Calculated properties

Pb4Sn4C5Ge3 in P3m1 by vdW-DF-C09 -> density of states within about 0.4 eV of the Fermi energy 0.299 states/eV per atom